Computed values

Calculations on Ca2ZnGa3Al4 [P-4m2] with PBEsol yield a ΔH$_f$ of -0.33 eV per atom.